Computed values

We ran DFT-r2SCAN on Ag$_4$SrSb$_2$ in R$\bar{3}$m (in the unit cell of Ag$_4$SrAs$_2$) and found that its min. optical phonon freq. at Γ (imag. as negative) is 59.49 cm-1.

We ran DFT-PBEsol on Rh2ZnIn in P4/mmm (+2% biaxial strain in the (110) plane, other dimensions held) and found that its min. optical phonon freq. at Γ (imag. as negative) is 114.3 cm-1.

When CaZnGe in P4/nmm (in the unit cell of CaZnSn) is calculated with DFT (LDA), the calculated E$_{gap}$ is 0.00 eV.

When zinc-blende ZnO is calculated with HISS, the calculated E$_{gap}$ is 3.35 eV. Experiment gives it a band gap of 3.27 eV (zinc blende).

We ran DFT-r2SCAN on LaScIn$_2$O$_6$ in R$\bar{3}$ (uniaxial strain ∥ [11$\bar{2}$0]: -0.8%) and found that its volume is 15.1 Å³/atom.

We ran DFT-PBEsol on CaNiF$_6$ in R$\bar{3}$ (uniaxial strain ∥ [1$\bar{1}$00]: +3%) and found that its ε$_s$ is 6.1.

We ran r2SCAN+rVV10 on Sc$_2$N in P6$_3$mc (remark: doubtful: it includes the strain energy of another functional's geometry) and found that its E$_f$ is -1.48 eV/atom.

When ordered GaTe$_{0.5}$S$_{0.5}$ in R3m is calculated with mBEEF, the calculated E$_{gap}$ is 1.08 eV.

We ran GW (G₀W₀@PBE) on strontium diiodide in R$\bar{3}$m and found that its calculated lowest direct band-gap energy E$_{dir}$ is 5.806 eV.

When LaSiGe in P6/mmm is calculated with mBEEF, the density of states N(E) averaged over approximately E$_F$ ± 0.2 eV is 0.685 states/eV per atom.

When Cu$_2$FeSiSe$_4$ in Fmm2 is calculated with DFT-PBEsol, the E$_f$ is -0.22 eV/atom.

When TlLaHgBr$_6$ in P312 (under 1 GPa pressure) is calculated with SevenNet-0 (machine-learned potential), the volume is 36.9 Å³/atom.